DFT results

Calculations on YBi3O6 in Ia-3 with r2SCAN with the gap of HSE06, with independent particles yield an imaginary refractive index k of the film at 193 nm of 1.64 and a 193 nm refractive index (RI) of the film of 2.66.
With r2SCAN, with independent particles, we obtain for Ir3Ge2Te in P2_1/m an imaginary refractive index k of the film at 193 nm of 2.20, a 193 nm refractive index (RI) of the film of 1.99 and a film thickness required to reach an optical density of 3 at 193 nm of 48 nm.
With r2SCAN, with independent particles, we obtain for NiIrO3 in R-3 an imaginary refractive index k of the film at 193 nm of 0.93 and a 193 nm refractive index (RI) of the film of 1.95.
With r2SCAN with the gap of HSE06, with independent particles, we obtain for BaSrC4 in Cmmm an imaginary refractive index k of the film at 193 nm of 0.50 and a 193 nm refractive index (RI) of the film of 2.13.
Calculations on CaGe2O5 in Pbam with r2SCAN with the gap of HSE06, with independent particles yield an imaginary refractive index k of the film at 193 nm of 0.20 and a 193 nm refractive index (RI) of the film of 2.18.
Calculations on HfRhIr2 in P4/mmm with r2SCAN, with independent particles yield an imaginary refractive index k of the film at 193 nm of 2.46, a 193 nm refractive index (RI) of the film of 1.33 and a film thickness required to reach an optical density of 3 at 193 nm of 45 nm.
With r2SCAN, with independent particles, we obtain for LaRuB4 in Pbam an imaginary refractive index k of the film at 193 nm of 1.82, a 193 nm refractive index (RI) of the film of 2.01 and a film thickness required to reach an optical density of 3 at 193 nm of 58 nm.
Calculations on Sn3WO6 in C2/c with r2SCAN with the gap of HSE06, with independent particles yield an imaginary refractive index k of the film at 193 nm of 1.29 and a 193 nm refractive index (RI) of the film of 2.14.